## BaSrCu2Sn4 [Amm2]
r2SCAN results
V/N: 26.4 Å^3/atom

## Fe13O15 [P-1, no. 2]
r²SCAN+U shifted to the HSE06 gap results
calculated absorption onset energy minus bandgap: 0.07 eV
direct absorption edge (α = 10 μm⁻¹): 2.08 eV
ideal solar cell efficiency for a 0.5 μm thick absorber with direct absorption only: 19.5 %

## Cs2LiHSe [Amm2]
r²SCAN+rVV10 shifted to the HSE06 gap results
static index of refraction (electronic only): 1.87
ε∞: 3.48
refractive index at a wavelength of 589 nm: 1.94
static electronic birefringence: 0.036
optical anisotropy Δn (589 nm): 0.045
Abbe's number: 15

## YFeNiGe2 [I-4m2]
r2SCAN results
G-modulus: 55.2 GPa
Young's modulus: 143 GPa
negative ratio of transverse to axial strain: 0.30
crystal density: 7.10 g/cm³
bulk modulus −V(∂P/∂V): 117 GPa
A^U: 0.16

## Np2YTl3Se6 [C2/m, no. 12]
r²SCAN+rVV10 shifted to the HSE06 gap results
refractive index at 589 nm normal to the ab plane: 2.86
b-axis refractive index at 589 nm: 3.31
index of refraction for a-polarized light (589 nm): 3.31

## GaNiFeTi [F-43m, no. 216]
r2SCAN results
B0: 168 GPa

## PdIrBa2Ge [P4/nmm, no. 129]
r2SCAN results
imaginary part of the interband dielectric function at 3 eV: 13
imaginary part of the interband dielectric function at 5 eV: 5.5

## Ca2Ir2InGe3 [Cm]
r2SCAN results
plasma energy: 4.12 eV
square root of the mean-square Fermi velocity: 5.81 ×10⁵ m/s
λ × ρ0: 17.9 ×10⁻¹⁶ Ω m²
lowest Drude plasma frequency: 3.23 eV
ωp,max: 5.39 eV
product of bulk resistivity and mean free path (ρ0λ) along the optimal axis: 11.2 ×10⁻¹⁶ Ω m²